Computed values

## amorphous Fe0.68Si0.18B0.14
r2SCAN meta-GGA results
remark: a learned potential made the glass
density ρ: 6.80 g cm⁻³

## amorphous Ge0.5Se0.39Sb0.11
r2SCAN+rVV10 results
remark: a learned potential made the glass
density ρ: 5.04 g cm⁻³

## amorphous silicon calcium oxynitride (Ca/(Si+Ca) = 0.33, N/(N+O) = 0.18)
r2SCAN+rVV10 results
remark: a learned potential made the glass
density ρ: 2.75 g cm⁻³

## amorphous Zn0.74In0.13W0.13O1.32
r2SCAN+rVV10 results
remark: a learned potential made the glass
density ρ: 6.11 g cm⁻³

## amorphous silicon calcium oxynitride (Ca/(Si+Ca) = 0.18, N/(N+O) = 0.73)
r2SCAN+rVV10 results
remark: a learned potential made the glass
density ρ: 2.913 g cm⁻³
Young's modulus E: 169.987 GPa
mean coordination of the cations: 4.393
mean nearest-neighbour bond distance: 1.915 angstrom
formation energy: -1.654 eV atom⁻¹

## amorphous Fe61B22Ga17
r2SCAN meta-GGA results
remark: a learned potential made the glass
density ρ: 7.321 g cm⁻³
mean number of nearest neighbours: 11.76
mean nearest-neighbour bond distance: 2.478 angstrom
formation energy: -0.003 eV atom⁻¹

## amorphous Ga50Sn23Zn18Zr9 oxide
r2SCAN+rVV10 results
remark: a learned potential made the glass
density ρ: 5.658 g cm⁻³
Young's modulus E: 113.414 GPa
mean coordination of the cations: 4.987
mean nearest-neighbour bond distance: 1.981 angstrom
formation energy: -2.032 eV atom⁻¹

## amorphous Fe0.86Hf0.08C0.06
r2SCAN meta-GGA results
remark: a learned potential made the glass
density ρ: 8.442 g cm⁻³
mean number of nearest neighbours: 12.307
mean nearest-neighbour bond distance: 2.604 angstrom
formation energy: 0.120 eV atom⁻¹

## amorphous Ga0.4In0.31Hf0.29O1.65
r2SCAN+rVV10 results
remark: a learned potential made the glass
density ρ: 7.04 g cm⁻³

## amorphous In0.35Sn0.35Ge0.3O1.82
r2SCAN+rVV10 results
remark: a learned potential made the glass
density ρ: 6.05 g cm⁻³

## amorphous Ge26Si7Te67
r2SCAN+rVV10 results
remark: a learned potential made the glass
density ρ: 5.15 g cm⁻³

## amorphous Hf0.73Ti0.27O2
r2SCAN+rVV10 results
remark: a learned potential made the glass
density ρ: 8.17 g cm⁻³

## amorphous Ga0.6Sn0.4O1.7
r2SCAN+rVV10 results
remark: a learned potential made the glass
density ρ: 5.918 g cm⁻³
Young's modulus E: 123.468 GPa
mean coordination of the cations: 5.141
mean nearest-neighbour bond distance: 1.975 angstrom
formation energy: -1.881 eV atom⁻¹

## amorphous zirconium hafnium oxynitride (Hf/(Zr+Hf) = 0.46, N/(N+O) = 0.42)
r2SCAN+rVV10 results
remark: a learned potential made the glass
density ρ: 7.535 g cm⁻³
Young's modulus E: 149.836 GPa
mean coordination of the cations: 5.942
mean nearest-neighbour bond distance: 2.143 angstrom
formation energy: -2.791 eV atom⁻¹

## amorphous silicon aluminum oxynitride (Al/(Si+Al) = 0.13, N/(N+O) = 0.06)
r2SCAN+rVV10 results
remark: a learned potential made the glass
density ρ: 2.41 g cm⁻³

## amorphous silicon aluminum oxynitride (Al/(Si+Al) = 0.18, N/(N+O) = 0.67)
r2SCAN+rVV10 results
remark: a learned potential made the glass
density ρ: 2.96 g cm⁻³